Calculated properties

| formula | space group | functional | result |
|---|---|---|---|
| Y3ZnN | Pnma | r²SCAN | wavelength (dip in reflectance) 480 nm; reflectance (dip in reflectance) 43 % |
| YFe$_4$Zn | F$\bar{4}$3m | r²SCAN | reflectance (450 nm) 53 %; reflectance (550 nm) 57 %; reflectance (633 nm) 57 %; reflectance (650 nm) 58 % |